Task: estimate the r2SCAN+rVV10 on rescaled rev-vdW-DF2 geometries result for N in place of one Si atom 3.3 Å below the Ni/Si-terminated NiSi(010) surface (axes b < a < c) (remark: the same calculation in rev-vdW-DF2 missed its lab check on pure metals).
Answer: substitution energy E_sub with NH₃ gas minus 3/2 H₂ as the N reservoir and solid Si as the Si reservoir 3.85 eV and energy of segregation from the corresponding site 5.0 Å deep to this site (negative if favorable) -0.07 eV

Task: estimate the r2SCAN+rVV10 on rescaled rev-vdW-DF2 geometries result for Ag in place of one Cu atom 2.5 Å below the Cu(110) surface (remark: the same calculation in rev-vdW-DF2 missed its lab check on pure metals).
Answer: Ag_Cu defect formation energy with chemical potentials from solid Ag and solid Cu 0.55 eV and energy of segregation from the corresponding site 3.7 Å deep to this site (negative if favorable) 0.04 eV

Q: What does BEEF-vdW on rescaled rev-vdW-DF2 geometries give for Ru(101̄5) (stepped surface) with F on one top-plane Ru site (F shifts off the site during geometry optimization) (remark: the same calculation in rev-vdW-DF2 missed its lab check on pure metals)?
A: The incorporation energy of F in place of Ru (F supplied by gaseous HF minus ½ H₂, displaced atom going to crystalline Ru) is -0.33 eV and the energy of segregation from the corresponding site 3.9 Å deep to this site (negative if favorable) is -4.67 eV.

Q: What does rev-vdW-DF2 give for one Cu atom filling a monovacancy 1.4 Å beneath the Mo(100) surface (remark: this method missed its lab check on pure metals)?
A: The Cu_Mo defect formation energy with chemical potentials from solid Cu and solid Mo is 1.28 eV and the energy of segregation from the corresponding site 4.6 Å deep to this site (negative if favorable) is -0.01 eV.

Task: estimate the RPBE on rescaled rev-vdW-DF2 geometries result for one Ag atom filling a monovacancy 1.2 Å beneath the Rh(110) surface (remark: the same calculation in rev-vdW-DF2 missed its lab check on pure metals).
Answer: Ag_Rh defect formation energy with chemical potentials from solid Ag and solid Rh 0.85 eV and energy of segregation from the corresponding site 5.2 Å deep to this site (negative if favorable) -0.27 eV

Q: What does r2SCAN give for substitutional Au on the Zr site in amorphous Zr₆₁Ni₃₉ (avg. over sites) (remark: not checked against measurements; a learned potential made the glass; only 2 sites gave a value)?
A: The E_sub with μ_Au and μ_Zr set to the bulk elements is -0.36 eV.

Q: What does r2SCAN+rVV10 on rescaled rev-vdW-DF2 geometries give for one O atom filling a monovacancy 4.6 Å beneath the Pt(111) surface (O shifts off the site during geometry optimization) (remark: the same calculation in rev-vdW-DF2 missed its lab check on pure metals)?
A: The energy to replace one platinum atom with oxygen, using gaseous H₂O minus H₂ as the source and solid platinum as the sink is 3.35 eV.

Q: What does r2SCAN+rVV10 on rescaled rev-vdW-DF2 geometries give for P in place of one Al atom 2.3 Å below the Al-terminated θ-CuAl2(001) surface (remark: the same calculation in rev-vdW-DF2 missed its lab check on pure metals)?
A: The substitution energy E_sub with PH₃ gas minus 3/2 H₂ as the P reservoir and solid Al as the Al reservoir is 0.63 eV and the energy of segregation from the corresponding site 4.7 Å deep to this site (negative if favorable) is 0.07 eV.